Task: estimate the rev-vdW-DF2 result for Co(iPr-amd) adsorbed on Co(0001) (iPr-amd: N,N'-diisopropylacetamidinate).
Answer: shortest Co_ads–Co_surf distance 2.17 Å, shortest N-Co distance (adsorbate N, surface Co) 2.03 Å, maximum C–C bond distance in the adsorbate 1.53 Å, Co-N bond length of the adsorbed species 1.96 Å and maximum C-N bond length within the adsorbate 1.51 Å